Simulation summary

Crystal  Case  Method  Remark  Result
an O vacancy with added N near the interface of amorphous SiO2 on amorphous InGaZnO4  1.3 Å into the amorphous InGaZnO4 from interface 1  HSE06  one site in one model; this method missed its lab check  isotropic 14N hyperfine splitting constant of the atom bearing the most spin density, in the 0 charge state 35.1 MHz
an O vacancy with added N near the interface of amorphous Al2O3 on amorphous InGaZnO4  1.2 Å into the amorphous Al2O3 from interface 1  HSE06  one site in one model; this method missed its lab check  isotropic 14N hyperfine splitting constant of the atom bearing the most spin density, in the 0 charge state 25.9 MHz
N dangling bond (backed by two Si) near the interface of SiO2 on Si3N4 (model 2)  5.1 Å into the amorphous Si3N4 from interface 1  HSE06  one site in one model; this method missed its lab check  isotropic 14N hyperfine splitting constant of the atom bearing the most spin density, in the 0 charge state 23.5 MHz
Ga vacancy near the interface of Al2O3 on GaN(0001)  6.1 Å into the GaN from interface 1, the Ga face, (0001), of GaN against Al2O3, at a site bonded to 4 N  HSE06  one site in one model; the defect moves or rebonds away from this site; this method missed its lab check  isotropic 14N hyperfine splitting constant of the atom bearing the most spin density, in the +2 charge state 54.1 MHz
N-decorated O vacancy near the interface of amorphous Al2O3 on amorphous InGa3Zn2O8  4.9 Å into the amorphous InGa3Zn2O8 from interface 1  HSE06  one site in one model; this method missed its lab check  isotropic 14N hyperfine splitting constant of the atom bearing the most spin density, in the 0 charge state 28.9 MHz
N-decorated O vacancy near the interface of amorphous Al2O3 on amorphous SiO2  0.6 Å into the amorphous Al2O3 from interface 1  HSE06  one site in one model; this method missed its lab check  isotropic 14N hyperfine splitting constant of the atom bearing the most spin density, in the 0 charge state 22.0 MHz
V_O + N near the interface of a-Al2O3 on bixbyite In2O3(001)  2.4 Å into the bixbyite In2O3 from interface 1  HSE06  one site in one model; this method missed its lab check  isotropic 14N hyperfine splitting constant of the atom bearing the most spin density, in the +3 charge state 21.9 MHz
N on O's site with added H near the interface of amorphous HfO2 on amorphous InGaZn4O7  2.7 Å into the amorphous InGaZn4O7 from interface 1  HSE06  one site in one model; the passivant doesn't stay bonded at the defect; this method missed its lab check  isotropic 14N hyperfine splitting constant of the atom bearing the most spin density, in the +4 charge state 22.1 MHz